Simulation summary

compound; symmetry; system; theory; result; experimental value
paraelectric LiNbO3; R-3c; -; DFT-r2SCAN; "shear modulus (VRH average) 102.6 GPa; VRH Young's modulus 253.4 GPa; c11 294.5 GPa; c12 72.88 GPa; c13 104.3 GPa"; LiNbO3 (R3c): shear modulus 68 GPa, Young's modulus 170 GPa
PtPbH6; R-3m; -; PET-OMat-S (machine-learned potential); "shear modulus (VRH average) 18.92 GPa; VRH Young's modulus 48.76 GPa; c11 69.45 GPa; c12 20.91 GPa; c13 23.23 GPa; c33 72.65 GPa"; -
Cs2YScSe4; P-3m1; on the lattice of Cs2YScS4; DFT-r2SCAN; "shear modulus (VRH average) 31.56 GPa; VRH Young's modulus 81.49 GPa; c11 93.90 GPa; c12 44.56 GPa; c13 47.85 GPa"; -
Ag2CuAl2; C2/m; -; PET-OMat-S (machine-learned potential); "shear modulus (VRH average) 22.55 GPa; VRH Young's modulus 62.71 GPa; Voigt-Reuss-Hill Poisson ratio ν_VRH 0.391; longitudinal wave velocity of the polycrystalline aggregate 4.204 km s⁻¹; transverse sound velocity v_t of the polycrystalline aggregate 1.781 km s⁻¹; Debye temperature from elastic wave velocities 240.1 K"; -
Mo2Cr3C2; C2/m; -; DFT-PBEsol; "shear modulus (VRH average) 160.0 GPa; VRH Young's modulus 412.8 GPa; Voigt-Reuss-Hill Poisson ratio ν_VRH 0.290; longitudinal wave velocity of the polycrystalline aggregate 7.933 km s⁻¹; transverse sound velocity v_t of the polycrystalline aggregate 4.316 km s⁻¹; Debye temperature from elastic wave velocities 659.5 K"; -
Ta3W; Immm; -; EAM (force field); "shear modulus (VRH average) 84.47 GPa; VRH Young's modulus 224.2 GPa; Voigt-Reuss-Hill Poisson ratio ν_VRH 0.327; longitudinal wave velocity of the polycrystalline aggregate 4.352 km s⁻¹; transverse sound velocity v_t of the polycrystalline aggregate 2.207 km s⁻¹; Debye temperature from elastic wave velocities 284.2 K"; -
Fe3Ru5; P2/m; -; MACE-MPA-0 (machine-learned potential); "shear modulus (VRH average) 122.1 GPa; VRH Young's modulus 309.3 GPa; highest zone-center phonon frequency of the computed cell 187.4 1/cm; Voigt-Reuss-Hill Poisson ratio ν_VRH 0.267; longitudinal wave velocity of the polycrystalline aggregate 5.979 km s⁻¹; transverse sound velocity v_t of the polycrystalline aggregate 3.373 km s⁻¹"; -
CdGe3C2; P3m1; -; PET-OMat-S (machine-learned potential); "shear modulus (VRH average) 37.35 GPa; VRH Young's modulus 95.91 GPa; c11 104.2 GPa; c12 44.06 GPa; c13 46.97 GPa; c33 213.5 GPa"; -
Ca2Sn3O8; C2/m; -; SevenNet-l3i5 (machine-learned potential); "shear modulus (VRH average) 43.33 GPa; VRH Young's modulus 114.4 GPa; Voigt-Reuss-Hill Poisson ratio ν_VRH 0.320; longitudinal wave velocity of the polycrystalline aggregate 5.718 km s⁻¹; transverse sound velocity v_t of the polycrystalline aggregate 2.941 km s⁻¹; Debye temperature from elastic wave velocities 403.1 K"; -
t-lanthanum vanadate; -; -; DFT-r2SCAN; "shear modulus (VRH average) 35.50 GPa; VRH Young's modulus 96.63 GPa; c11 200.7 GPa; c12 35.71 GPa; c13 78.23 GPa"; -
La3CuTiS7; P63; -; SevenNet-0 (machine-learned potential); "shear modulus (VRH average) 20.86 GPa; VRH Young's modulus 55.26 GPa; c11 81.17 GPa; c12 34.88 GPa; c13 42.81 GPa; c33 69.03 GPa"; -
Ga3Al5As3Sb5; R3m; -; DFT-r2SCAN; "shear modulus (VRH average) 35.90 GPa; VRH Young's modulus 89.83 GPa; c11 112.4 GPa; c12 36.65 GPa; c13 29.70 GPa; c33 124.5 GPa"; -
AlW4Mo5; P4/mmm; -; PET-OMAD-S (machine-learned potential); "shear modulus (VRH average) 95.70 GPa; VRH Young's modulus 254.5 GPa; c11 385.0 GPa; c12 192.1 GPa; c13 187.2 GPa; c33 342.0 GPa"; -
Eu2HgSeTe2; I4/mmm; -; SevenNet-l3i5 (machine-learned potential); "shear modulus (VRH average) 14.79 GPa; VRH Young's modulus 38.65 GPa; c11 49.76 GPa; c12 25.24 GPa; c13 19.90 GPa; c33 73.30 GPa"; -
HfWTi3C5; R3m; -; PET-MAD-S 1.6 (machine-learned potential); "shear modulus (VRH average) 169.1 GPa; VRH Young's modulus 409.9 GPa; c11 461.4 GPa; c12 119.4 GPa; c13 137.1 GPa; c33 425.2 GPa"; -
Hg4Sn4PNAs6; P1; -; SevenNet-0+D3(BJ) (machine-learned potential); "shear modulus (VRH average) 8.91 GPa; VRH Young's modulus 25.19 GPa; Voigt-Reuss-Hill Poisson ratio ν_VRH 0.413; longitudinal wave velocity of the polycrystalline aggregate 2.920 km s⁻¹; transverse sound velocity v_t of the polycrystalline aggregate 1.124 km s⁻¹; Debye temperature from elastic wave velocities 128.0 K"; -